We ran DFT-r2SCAN on Hg6S2Te3Se (Cm) (on the lattice of Cd6S2Te3Se) (remark: without LO-TO splitting) and found that its highest-frequency Γ mode without LO–TO splitting is 246 cm^-1.
When intermetallic V$_{7}$Re (I4/mmm) is calculated with PET-OMat-S (machine-learned potential) (remark: without LO-TO splitting), the highest-frequency Γ mode without LO–TO splitting is 289 cm^-1.
When Ba3SiO (Imma) is calculated with DFT-PBEsol (remark: without LO-TO splitting), the highest-frequency Γ mode without LO–TO splitting is 310 cm^-1.
We ran MACE-MPA-0 (machine-learned potential) on SrPtSi$_{3}$ (strontium platinum silicide) (I4mm) (external pressure of 5 GPa) (remark: without LO-TO splitting) and found that its highest-frequency Γ mode without LO–TO splitting is 358 cm^-1.
When Ga3SbNAs3 (Pmm2) is calculated with DFT-r2SCAN (remark: without LO-TO splitting), the highest-frequency Γ mode without LO–TO splitting is 415 cm^-1.
We ran DFT-PBEsol on intermetallic AuAgIn$_{3}$Sn (Pmm2) (external pressure of 1.5 GPa) (remark: without LO-TO splitting) and found that its highest-frequency Γ mode without LO–TO splitting is 158 cm^-1.
We ran SevenNet-0 (machine-learned potential) on CsAgTe (cesium silver telluride) (P6$_{3}$/mmc) (remark: without LO-TO splitting) and found that its highest-frequency Γ mode without LO–TO splitting is 121 cm^-1.
We ran DFT-PBEsol on strontium scandate (SrSc$_{2}$O$_{4}$) (Ama2) ((010) biaxial strain, ε = +1%) (remark: without LO-TO splitting) and found that its highest-frequency Γ mode without LO–TO splitting is 722 cm^-1.
We ran PET-OMAD-S+D3(BJ) (machine-learned potential) on Cu$_{4}$K$_{4}$SeS$_{3}$ (Imm2) (remark: without LO-TO splitting) and found that its highest-frequency Γ mode without LO–TO splitting is 340 cm^-1.
We ran DFT-PBEsol on Mg2BeCdS4 (R3m) (remark: without LO-TO splitting) and found that its highest-frequency Γ mode without LO–TO splitting is 620 cm^-1.
We ran PET-OMat-S+D3(BJ) (machine-learned potential) on krypton (Kr) (P6$_{3}$/mmc) (remark: without LO-TO splitting) and found that its highest-frequency Γ mode without LO–TO splitting is 40 cm^-1.
We ran DFT-r2SCAN on In$_{2}$AgCuSe$_{2}$Te$_{2}$ (P1) (strained +2.25% in shear between [010] and [100]) (remark: without LO-TO splitting) and found that its highest-frequency Γ mode without LO–TO splitting is 199 cm^-1.
We ran DFT-r2SCAN on Al5AsSb4 (I-4) (at 1.5 GPa) (remark: without LO-TO splitting) and found that its highest-frequency Γ mode without LO–TO splitting is 341 cm^-1.
When V6N (P-31m) (on the lattice of Mn6N) is calculated with DFT-HSE06 (remark: without LO-TO splitting), the highest-frequency Γ mode without LO–TO splitting is 877 cm^-1.
We ran DFT-r2SCAN on In$_{4}$S$_{4}$TeSe (Imm2) (remark: without LO-TO splitting) and found that its highest-frequency Γ mode without LO–TO splitting is 345 cm^-1.
When MgZn$_{2}$O$_{3}$ (magnesium zinc oxide) (P3m1) is calculated with PET-OMAD-S (machine-learned potential) (remark: without LO-TO splitting), the highest-frequency Γ mode without LO–TO splitting is 575 cm^-1.